Simulation summary

PBEsol run on Ti5Si2P2 (space group Cmce, orthorhombic) finished: magnetic moment = 0.00 Bohr magnetons per atom
PBEsol run on Pr2ZnGe4 (space group Pnma, orthorhombic) (remark: 4f moments left out) finished: magnetic moment = 0.00 Bohr magnetons per atom
r2SCAN run on LiMo2N3 (space group P6_3/mmc, hexagonal) finished: magnetic moment = 0.00 Bohr magnetons per atom
r2SCAN run on ordered Ta1.5Nb1.5Sn (space group R32, rhombohedral) finished: magnetic moment = 0.00 Bohr magnetons per atom
r2SCAN+rVV10 run on Pd3Te4 (space group R-3m, rhombohedral) finished: magnetic moment = 0.00 Bohr magnetons per atom
r2SCAN+U run on MgNiO2 (space group P4/mmm, tetragonal) finished: magnetic moment = 0.00 Bohr magnetons per atom
HSE06 run on BaGa2SnO6 (space group C2/m, monoclinic) finished: magnetic moment = 0.00 Bohr magnetons per atom
r2SCAN+U run on pyrite-type nickel difluoride finished: magnetic moment = 0.00 Bohr magnetons per atom
r2SCAN+rVV10 run on Hg2ZnAu2Te4 (space group I-42m) finished: magnetic moment = 0.00 Bohr magnetons per atom
r2SCAN run on LiMg2GeP3 (space group Cc, monoclinic) finished: magnetic moment = 0.00 Bohr magnetons per atom
r2SCAN run on Ta3VMo2Si12 (space group C222, orthorhombic) finished: magnetic moment = 0.00 Bohr magnetons per atom
r2SCAN run on silver metaniobate (space group Pmc2_1, orthorhombic) finished: magnetic moment = 0.00 Bohr magnetons per atom